First-principles data

Formula	Symmetry	System	Method	Electron work function [eV]	experimental value
orthorhombic ZnZr<sub>3</sub>N(011) surface	Cmcm, No. 63	-	r2SCAN	3.5	-
monoclinic Sc<sub>6</sub>Se<sub>2</sub>S<sub>3</sub>(10-1) surface	C2/m, No. 12	-	r2SCAN	2.9	-
tetragonal Nd<sub>2</sub>LiSi<sub>2</sub>(210) surface	P4/mbm, No. 127	-	r2SCAN	3.5	-
hexagonal Al<sub>2</sub>Fe<sub>3</sub>Ge(11-20) surface	P6<sub>3</sub>/mmc, No. 194	-	r2SCAN	3.9	-
rhombohedral Ni<sub>7</sub>Mo<sub>6</sub>(01-12) surface	R-3m, No. 166	-	r2SCAN	4.6	-
cubic La<sub>3</sub>SbI<sub>3</sub>(100) surface	I4<sub>1</sub>32, No. 214	-	r2SCAN	2.8	-
Zintl phase TlNa(111) surface	-	-	r2SCAN	2.5	-
CsCl-type PdMg(110) surface	-	-	r2SCAN	4.1	-
orthorhombic SnNi<sub>2</sub>Gd(001) surface	Pmma, No. 51	-	r2SCAN	3.9	-
cubic YB<sub>12</sub>(110) surface	Fm-3m, No. 225	-	r2SCAN	3.6	YB12 (Fm-3m): work function 4.59 eV (298 K)
orthorhombic InCa<sub>2</sub>(112) surface	Pnma, No. 62	-	r2SCAN	3.0	-
CsNi2As2	C2/m	(001) surface, no spin	r²SCAN+rVV10	1.3	-
Pd6CuSn2	P42/mnm	(001) surface	r2SCAN	4.7	-
orthorhombic Ga<sub>5</sub>Ge(221) surface	Cmmm, No. 65	-	r2SCAN	4.3	-
Cs2Au3Bi5	Ibam	(100) surface	r²SCAN+rVV10	2.1	-
hexagonal Ti<sub>3</sub>Zr(11-21) surface	P6<sub>3</sub>/mmc, No. 194	-	r2SCAN	3.6	-
orthorhombic PrGeBi(130) surface	Cmcm, No. 63	-	r²SCAN+rVV10	3.7	-
ThSi2-type YSi<sub>2</sub>(105) surface	-	-	r²SCAN+rVV10	3.9	YSi2 (phase not stated): work function 3.48 eV (thermionic emission)
trigonal WHf<sub>5</sub>Sr<sub>24</sub>O<sub>36</sub>(1-20) surface	P-3, No. 147	-	r2SCAN	2.0	-
CrB-type NbB	Cmcm	(001) surface	r²SCAN+rVV10	3.5	NbB (Cmcm): work function 3.61 eV (298 K)
NiAs-type IrSb(21-30) surface	-	-	PBEsol	4.9	-
orthorhombic Sn<sub>2</sub>CuLa<sub>3</sub>(101) surface	Pnma, No. 62	-	r²SCAN+rVV10	2.7	-
orthorhombic Al<sub>4</sub>Gd(001) surface	Imma, No. 74	-	r2SCAN	4.0	-
orthorhombic CoZrPa(130) surface	Fddd, No. 70	NSP calculation	r2SCAN	3.8	-